DFT results

formula	case	functional	remark	result
a-InGaZnO (In:Ga:Zn = 4:2:3)	O atom (neighbours Zn at 1.95 Å (which has 5 O), In at 2.04 Å (5 O), In at 2.12 Å (6 O); 2.78 Å from the defect) at an O vacancy (charge 0; the missing O was bonded to 4 In; nearest metals In at 2.2 Å, In at 2.2 Å, In at 2.4 Å, In at 2.4 Å and In at 3.1 Å)	r2SCAN with half a core hole	such values missed their lab check; a learned potential made the glass	shift of the onset of the O K-edge absorption (relative to the same atom without the defect) -1.08 eV; shift of the centroid of the O K-edge absorption (relative to the same atom without the defect) 0.00 eV
the gas-phase dissociative ionization e⁻ + CoO(OH)2 → Co(OH)2 + O⁺ + 2 e⁻	-	B2GP-PLYP-D3(BJ)//ωB97X-D3(BJ)	not checked against measurements	thermochemical threshold energy at 0 K 15.26 eV
Al(CH$_3$)$_2$Br* fragmentation step giving Al(CH$_3$)Br* + CH$_3$* on an Al$_3$Sc(111) slab with an Al/Sc mixed termination	-	harmonic transition-state theory on RPBE//rev-vdW-DF2	-	log10 of the forward rate constant in s⁻¹ (200 °C) 6.4; log10 of the forward rate constant in s⁻¹ (300 °C) 7.4; log10 of the forward rate constant in s⁻¹ (400 °C) 8.2; log10 of the backward rate constant in s⁻¹ (300 °C, per site at unit coverages) 6.9; log10 of the reaction probability per collision from the gas (300 °C) -5.3
solution-phase Ge–H scission by HF (germanium model cluster Ge(GeH$_3$)(OH)$_2$–H, water as solvent)	plus 3 explicit H2O, etchant conc. 1 M, proceeding associatively	LC-ωPBE-D3(BJ)/SMD//B3LYP-D4	this method missed its lab check	Gibbs energy of the reactant complex relative to the separated reactants (25 °C) 20.5 kJ/mol; Gibbs energy of the intermediate relative to the separated reactants (adduct, 25 °C) 65.2 kJ/mol; Gibbs energy of the second transition state relative to the separated reactants (Ge-H breaks and H transfer, 25 °C) 124.9 kJ/mol; Gibbs energy of the product complex relative to the separated reactants (25 °C) -9.8 kJ/mol
c-BAs	Ga incorporated on the B sublattice ($\mathrm{Ga_{B}}$), 1 × 10²⁰ neutral defects per cubic centimeter	HSE06 (partly with r2SCAN force constants) + T-matrix and Boltzmann transport	the same calculation in r2SCAN missed its lab check	lattice thermal conductivity at 200 K 244 W/(m K); lattice thermal conductivity at 400 K 154 W/(m K); lattice thermal conductivity at 600 K 121 W/(m K)
the reaction Si2H6* → 2 SiH3* on Si-terminated NbSi2(10-12)	-	harmonic transition-state theory on RPBE//rev-vdW-DF2	it probably has a faster way to split; the saddle is mainly another motion than the bond's breaking	log10 of the forward rate constant in s⁻¹ (200 °C) 9.0; log10 of the forward rate constant in s⁻¹ (300 °C) 9.6; log10 of the forward rate constant in s⁻¹ (400 °C) 10.0; log10 of the backward rate constant in s⁻¹ (300 °C, per site at unit coverages) 3.8; log10 of the reaction probability per collision from the gas (300 °C) -5.9
amorphous In-Ga-Zn oxide (In:Ga:Zn = 4:1:1)	In atom (with a share of the trapped electrons; neighbours O at 2.08, 2.10 and 2.15 Å; nearest metal In at 2.86 Å; 1.48 Å from the defect) at an O vacancy (charge 0; the missing O was bonded to 3 In; nearest metals In at 1.5 Å, In at 1.9 Å, In at 2.9 Å, In at 3.5 Å and In at 3.7 Å)	LAK on r2SCAN geometries	such values missed their lab check, which had only other elements; a learned potential made the glass; the structure isn't a minimum in HSE06	quadrupole coupling C_Q of ¹¹⁵In 163 MHz; field-gradient asymmetry η 0.37
a-InGaZnO (In:Ga:Zn = 1:2:1)	Zn atom (bonded to 4 O; 2.92 Å from the defect) at an O vacancy (charge +2; the missing O was bonded to 1 Ga and 3 Zn; nearest metals Zn at 2.2 Å, Zn at 2.4 Å, Ga at 2.7 Å, Zn at 2.9 Å and In at 3.5 Å)	HSE06 on r2SCAN geometries	such values missed their lab check; a learned potential made the glass; the sign means little, as η is near 1	quadrupole coupling C_Q of ⁶⁷Zn 33.1 MHz
Al$_{0.67}$Sc$_{0.33}$N (wurtzite), Hf content 6.25% of cation sites, compensating cation vacancies 2.08% of cation sites	stress-free, Al$_{28}$Sc$_{16}$Hf$_3$N$_{48}$ SQS supercell, one configuration	HSE06	not checked against measurements	lattice constant a 3.313 Å; lattice constant c 4.947 Å
amorphous Ga$_2$O$_3$	O atom (bonded to 3 Ga; 2.70 Å from the defect) at an O vacancy holding one H (charge -1; as H on metal; the missing O was bonded to 3 Ga; nearest metals Ga at 1.3 Å, Ga at 1.6 Å, Ga at 2.6 Å, Ga at 3.5 Å and Ga at 3.5 Å)	LAK on r2SCAN geometries	such values missed their lab check; a learned potential made the glass; metals trap two of the electrons, and in HSE06 such forms are almost never as stable as charge +1	quadrupole coupling C_Q of ¹⁷O 4.74 MHz
wurtzite AlN with Be on 6.25% of the cation sites and compensating vacancies on 2.08% of the N sites	stress-free, one quasi-random Al45Be3N47 cell, single domain	HSE06	not checked against measurements	piezoelectric constant e33 1.54 C/m²; piezoelectric constant e31 -0.53 C/m²; piezoelectric constant e15 -0.28 C/m²; piezoelectric constant e31,f of a clamped film -1.00 C/m²
gaseous Ag(MeCp)	name: (methylcyclopentadienyl)silver	binary-encounter-Bethe (BEB) theory on Hartree-Fock orbitals with an ωB97M-V threshold	not checked against measurements; Hartree-Fock's electronic state may differ from DFT's	peak total electron-impact ionization cross section 19.9 Å²; electron energy at the peak of the ionization cross section 72 eV